Calculated properties

crystal & symmetry & system & method & remark & result \\
\hline
TiMn$_{3}$O$_{6}$ & R3 & - & PBE+rVV10L & - & harmonic mean of the directional hole effective masses 1.110 mₑ; maximum local spin moment 4.119 μB \\
ordered In$_{0.25}$Al$_{0.75}$P & P3m1 & +3% equibiaxial strain in (11$\bar{2}$0), other strain components zero & DFT-PBE & - & harmonic mean of the directional hole effective masses 0.330 mₑ; E$_{strained}$ − E$_{unstrained}$ 21.30 meV/atom; average in-plane stress (tensile positive) 4.910 GPa \\
GaAl$_{5}$N$_{3}$P$_{3}$ & Cm & under biaxial strain of +0.5% in the (001) plane & DFT-PBEsol & doubtful & harmonic mean of the directional hole effective masses 0.423 mₑ \\
SrPbHf$_{2}$O$_{6}$ & I$\bar{4}$2m & - & DFT-PBEsol & doubtful & harmonic mean of the directional hole effective masses 1.701 mₑ \\
W$_{2}$Mo$_{2}$S$_{7}$Se & P3m1 & under biaxial strain of +1% in the (0001) plane & GFN1-xTB (tight binding) & doubtful: it relaxed to a cell whose proportions differ from the given one's by over 8% & harmonic mean of the directional hole effective masses 0.745 mₑ; E$_{strained}$ − E$_{unstrained}$ 2.267 meV/atom; average in-plane stress (tensile positive) 2.021 GPa \\
InAlAsP & Pmm2 & under biaxial strain of -3% in the (001) plane & DFT-PBEsol & - & harmonic mean of the directional hole effective masses 0.184 mₑ; E$_{strained}$ − E$_{unstrained}$ 14.49 meV/atom; average in-plane stress (tensile positive) -3.242 GPa \\
ordered In$_{0.2}$Ga$_{0.8}$P & Imm2 & under uniaxial strain of +1.5% in the [100] direction & WC & - & harmonic mean of the directional hole effective masses 0.173 mₑ \\
BaTeF$_{6}$ & Fdd2 & under uniaxial strain of +2% in the [010] direction & DFT-r2SCAN & doubtful & harmonic mean of the directional hole effective masses 4.774 mₑ \\